Computed values

## Pt₂Au in P3̄m1
DFT-r2SCAN results
density ρ: 20.36 g/cc
average nearest-neighbor distance: 2.804 angstrom
lattice parameter along the a axis: 2.805 angstrom
lattice constant c: 7.026 angstrom
avg. NN distance at the Au site (12 neighbors): 2.837 angstrom